Computed values

Calculations on a 2D sheet of InI (isotropic in-plane strain of +0.8%) with PET-OMAD-S (machine-learned potential) yield an energy relative to the unstrained cell of 0.676 meV/atom and a mean in-plane stress, positive in tension of 0.232 N/m.
Calculations on a 2D sheet of TiSn2S6 (isotropic in-plane strain of -1.5%) with PET-OMat-S (machine-learned potential) yield an energy relative to the unstrained cell of 4.498 meV/atom and a mean in-plane stress, positive in tension of -1.310 N/m.
Calculations on zinc-blende GaAs (F-43m) (+1.6% uniaxial strain along [110]) with GFN1-xTB (tight binding) yield an energy relative to the unstrained cell of 1.379 meV/atom and a uniaxial stress, positive in tension of 1.158 GPa.
Calculations on a 2D sheet of SrBi2O4 (isotropic in-plane strain of +0.75%) with PET-OMAD-S (machine-learned potential) yield an energy relative to the unstrained cell of 0.393 meV/atom and a mean in-plane stress, positive in tension of 0.449 N/m.
Calculations on Sr3Ge2As4 (P21/c) (+2% biaxial strain in the (001) plane, other dimensions held) with DFT-PBEsol yield an energy relative to the unstrained cell of 6.305 meV/atom and a mean in-plane stress, positive in tension of 1.861 GPa.
Calculations on wurtzite AlAs (P63mc) (+1.5% uniaxial strain along [1-100]) with GFN1-xTB (tight binding) yield an energy relative to the unstrained cell of 1.174 meV/atom and a uniaxial stress, positive in tension of 1.179 GPa.
Calculations on TaWMoP3 (P3m1, no. 156) (uniaxially strained by +3% along [0001]) with DFT (LDA) yield an energy relative to the unstrained cell of 14.29 meV/atom and a uniaxial stress, positive in tension of 10.62 GPa.
With DFT-r2SCAN, we obtain for TiPtSi (F-43m, no. 216) (-2.4% biaxial strain parallel to (001)) an energy relative to the unstrained cell of 14.35 meV/atom and a mean in-plane stress, positive in tension of -5.626 GPa.